DFT results

Within DFT-PBEsol, In1 N5 Sc2 Y2 (space group #12) is found to have a compression modulus of 181 GPa.